Computed values

| crystal | space group | case | theory | remark | result |
|---|---|---|---|---|---|
| HfZrO4 | Pc | C on O's site, on the O site with 2 Hf + 2 Zr neighbours at a mean 2.19 Å, net spin 1 μB at charge +3 and 0 μB at charge +2 | DFT-HSE06 | it has rearranged away from the named sites; the host also self-traps holes; such values missed their lab check | emission FWHM at 0 K for hole capture in charge state +2 0.51 eV |
| c-BN:Si (F-43m) with Si_N on 6.25% of N sites, 5.3×10²¹ cm⁻³ | - | ordered doping, neutral -43m-symmetry centers, lattice parameters constrained to undoped r2SCAN values, excluding spin-orbit coupling | TASK on r2SCAN geometries | not checked against measurements; another form is close in energy, and other methods may prefer it; its carriers are neither clearly free nor bound; the valence band edge is ill-defined | calculated mean energy of the second-lowest minority-spin in-gap impurity band relative to the VBM 2.01 eV; calculated lower band edge of the second-lowest minority-channel impurity band in the gap above EV 1.54 eV; calculated top of the second-lowest minority-spin impurity band in the band gap, measured from the valence-band maximum 2.47 eV; filling of the second-lowest spin-minority impurity band within the gap 52 %; share of the second-lowest minority-spin impurity band in the gap residing on Si 27 %; contribution of the neighbors of Si to the second-lowest minority-spin impurity band in the gap 31 % |
| α-cristobalite SiO2(101) with 4.9 single silanols per nm² | - | reaction O-SiH(NMe2)2* + H2O → O-Si(NMe2)2(OH)* + H2 (co-reactant's ligand exchange; following O-H* + SiH(NMe2)3 → O-SiH(NMe2)2* + HNMe2; the grafted Si is bonded to one O of the surface), 1.63 nm² cell | transition-state theory on HSE06-D3(BJ)//r2SCAN+rVV10 | r2SCAN+rVV10 missed its lab check on barriers; a higher saddle may lie on the way | log_10 r for barrier crossing from the gas phase (r in s⁻¹ per unoccupied site, p = 1 Torr, T = 100 °C) -12.5; log_10 r for barrier crossing from the gas phase (r in s⁻¹ per unoccupied site, p = 1 Torr, T = 200 °C) -9.6; log_10 r for barrier crossing from the gas phase (r in s⁻¹ per unoccupied site, p = 1 Torr, T = 300 °C) -7.7; log_10 r for barrier crossing from the gas phase (r in s⁻¹ per unoccupied site, p = 1 Torr, T = 400 °C) -6.3; decadic logarithm of the unimolecular rate constant (s⁻¹) for reaction of the adsorbed complex at 100 °C -10.1; decadic logarithm of the unimolecular rate constant (s⁻¹) for reaction of the adsorbed complex at 200 °C -5.4 |
| gas-phase reaction CF2C(OH)CHC(CF3)OH → CF2C(O)CHC(CF3)OH + H | - | - | a collision-limit estimate on r2SCAN-D4//PBE0-D3(BJ) with Lindemann falloff | not checked against measurements | log10(k_max / s⁻¹) at 300 °C in 100 Pa N₂, with k_max an upper bound on the rate constant -7.8 |